Calculated properties

At the r2SCAN-D4//ωB97X-D3(BJ) level, the reactant-side complex (gas-phase protolysis, W(OH)3F3 + H2O → W(OH)4F2 + HF) (2S+1 = 1) (remark: not checked against measurements) shows a H_rel (298 K, separated reactants as zero) of -43.0 kJ/mol.

According to optB88-vdW on rev-vdW-DF2 geometries, an ordered monolayer of the phosphonic acid C18H39O3P (R-PO(OH)2 → RPO3H* + H*, R = octadecyl, H* on a surface anion) on clean (10-10) facet of GaN (packing density 4.06 molecules/nm², 2 per supercell) (remark: not checked against measurements; protons moved, so the layer isn't quite the equation's product) has a SAM formation energy per molecule vs the unfunctionalized surface and gas-phase precursor (negative if exothermic) of -6.43 eV.

At the G0W0@ωB97X-D3(BJ)//ωB97X-D3(BJ) level, gaseous TeO2Cl (name: chlorodioxotellurium) (remark: not checked against measurements) shows a binding energy of occupied level 13, counted from the highest, with levels of like energy grouped of 15.3 eV, a binding energy of occupied level 14, counted from the highest, with levels of like energy grouped of 15.7 eV, a binding energy of occupied level 15, counted from the highest, with levels of like energy grouped of 20.0 eV, a binding energy of occupied level 16, counted from the highest, with levels of like energy grouped of 25.9 eV, a binding energy of occupied level 17, counted from the highest, with levels of like energy grouped of 28.8 eV and a binding energy of occupied level 18, counted from the highest, with levels of like energy grouped of 29.5 eV.

At the ωB97M-V//ωB97X-D3(BJ) level, the gas-phase ion-pair formation e⁻ + Ti(OMe)4(SMe2) → Ti(OMe)3(SMe2)⁺ + OCH3⁻ + e⁻ (remark: not checked against measurements) shows a thermochemical threshold Eth(0 K) of 7.40 eV.

According to harmonic transition-state theory on RPBE//rev-vdW-DF2, the reaction Cu(hfac)(cod)* → Cu(cyclo[CH2CH2CHCHCH2CHCHCH])(hfac)* + H* on Al-terminated θ-CuAl2(001) precovered with 13.7 H per nm² (1.83 nm² cell, cod: 1,5-cyclooctadiene, hfac: hexafluoroacetylacetonate) (remark: the surface itself rearranges; the layer rearranges into a higher form than its reference, and a lower one may exist; an adsorbed state may be short-lived; it may split as it lands; may include a further rebuilding of the surface; may be too fast, as any rise to the separated fragments isn't counted) has a log10(k1/s⁻¹), forward step, T = 200 °C of -6.8, a log10(k1/s⁻¹), forward step, T = 300 °C of -3.3 and a log10(k1/s⁻¹), forward step, T = 400 °C of -0.8.

According to r2SCAN+rVV10 on rev-vdW-DF2 geometries, an ordered monolayer of the sulfonic acid C4H10O3S (R-SO3H → RSO3* + ½ H2, R = butyl) on (110) face of bare tantalum (remark: this kind of calculation missed its lab check) has a grafting density giving the lowest per-molecule energy (of 3.72, 4.35 and 5.21) of 3.72 molecules/nm².

According to LAK on r2SCAN geometries, InAlP2 (space group P-4m2) in which Ge replaces 6.25% of the Al atoms (6.8×10²⁰ cm⁻³) (atomically ordered alloy, neutral dopants on a regular lattice, r2SCAN cell of the dopant-free crystal, SOC off) (remark: not checked against measurements) has a net magnetic moment per dopant of 1 μ_B, an on-site magnetic moment of germanium of 0.20 μ_B and a spin magnetic moment on the atoms coordinating Ge of 0.31 μ_B.

At the harmonic transition-state theory on RPBE//rev-vdW-DF2 level, the reaction SiH3CH3* → SiH2CH3* + H* on Ni/Si-terminated NiSi(111) precovered with 1.7 CH2CHCH2 per nm² (1.16 nm² cell) shows a log10 of the backward rate constant in site⁻¹ s⁻¹ at 300 °C and unit coverages of 1.4 and a log10 of the reactive sticking coefficient at 300 °C, neglecting site blocking by the layer of -6.9.